Computed values

orthorhombic ZrTa$_2$C$_3$(001) surface in Immm, No. 71, 4.8 Å thin film by DFT (r2SCAN) (remark: doubtful: it includes the strain energy of another functional's geometry) => surface energy 4.08 J/m²